DFT results

We ran hybrid DFT (HSE06) on the (110) facet of Ni$_{3}$Pt$_{2}$Fe$_{3}$Mn$_{2}$ in P4mm, tetragonal (thickness t = 3.7 Å) (remark: not the ground state) and found that its work function is 4.31 eV.

When the (100) facet of PdLaGeN in P4/nmm, tetragonal (thickness t = 7.9 Å) is calculated with hybrid DFT (HSE06), the work function is 2.69 eV.

We ran DFT (r2SCAN) on a (110)-cut slab of CdLu (thickness of about 13 Å, with substitution of the outermost Cd by In) and found that its work function is 3.99 eV.

We ran vdW-DF-cx on a sheet of ScHfTe4 in P2/m (2 layers) and found that its work function is 5.54 eV.

We ran DFT-LDA on a two-dimensional (2D) nanosheet of SiTe in R-3m, rhombohedral (2L) (remark: doubtful) and found that its work function is 4.10 eV.

We ran optB86b-vdW on the (101) facet of CuNb$_{2}$ in I4/mcm, tetragonal (thickness t = 13.3 Å) and found that its work function is 4.32 eV.

When the (110) facet of ZnNi$_{4}$ in I4/m, tetragonal (thickness t = 7.8 Å) is calculated with DFT (PBEsol), the work function is 4.60 eV.

When the (100) facet of InPt$_{2}$U$_{2}$ in P4$_{2}$/mnm, tetragonal (thickness t = 3.7 Å) is calculated with DFT-LDA, the work function is 3.64 eV.

When the (010) surface of ScHfGe4 in Amm2 (7.6 Å film) is calculated with DFT (r2SCAN), the work function is 4.50 eV.

When the (010) facet of CuAl in P2$_{1}$/m, monoclinic (thickness t = 10.0 Å) is calculated with vdW-DF-C09, the work function is 4.58 eV.

We ran DFT (PBEsol) on the (10-10) surface of Zr3PdAu2Zn3 in P-62m (6.4 Å film) and found that its work function is 4.10 eV.

When a (0001)-cut slab of Co (thickness of about 15 Å, with substitution of the outermost Co by Fe) is calculated with hybrid DFT (HSE06), the work function is 4.03 eV.

We ran DFT (PBEsol) on the (11-20) facet of Hf$_{2}$PSe in R3m, rhombohedral (thickness t = 3.6 Å) and found that its work function is 4.12 eV.

We ran DFT (PBEsol) on the (010) facet of La$_{6}$SbTe$_{3}$S$_{2}$ in C2/m, monoclinic (thickness t = 13.0 Å) and found that its work function is 2.51 eV.

We ran r²SCAN+D3(BJ)-ATM on the (11-20) facet of Ga$_{2}$Zn$_{2}$Pt$_{2}$Mg in R-3m, rhombohedral (thickness t = 6.5 Å) and found that its work function is 4.45 eV.

When the (110) facet of Ir$_{2}$Lu$_{5}$ in C2/c, monoclinic (thickness t = 11.6 Å) is calculated with DFT (PBEsol), the work function is 3.21 eV.

When the (001) facet of Ga$_{4}$Ba$_{9}$ in I4/m, tetragonal (thickness t = 8.4 Å) is calculated with DFT (r2SCAN), the work function is 2.40 eV.

When the (110) facet of ScMg$_{4}$Se$_{5}$ in I4/mmm, tetragonal (thickness t = 10.8 Å) is calculated with hybrid DFT (HSE06), the work function is 2.70 eV.

When the (100) facet of Cu$_{2}$Mg$_{5}$Ca in Immm, orthorhombic (thickness t = 10.2 Å) is calculated with DFT (PBEsol), the work function is 3.55 eV.

We ran DFT (r2SCAN) on the (010) surface of AgGa2Al3 in C2/m (13.0 Å film) and found that its work function is 4.17 eV.

When a (101)-cut slab of In$_{3}$Sr$_{2}$Ba (roughly 8 Å in thickness, a {310} face of the cubic parent, outermost indium substituted with thallium) is calculated with DFT (PBEsol) (remark: doubtful), the work function is 2.96 eV.

When the (100) surface of La2Ni2In in P4/mbm (11.3 Å film) is calculated with WC, the work function is 2.13 eV.

When a P-on-Se substitution (site 2 of 9) in a sheet of Sn$_{4}$HfSSe$_{9}$ (substituted fraction x = 1/18) is calculated with DFT (r2SCAN) (remark: doubtful), the work function is 6.10 eV.

When the (0001) facet of Pt$_{3}$U in P6$_{3}$/mmc, hexagonal (thickness t = 7.4 Å) is calculated with hybrid DFT (HSE06) (remark: doubtful), the work function is 4.49 eV.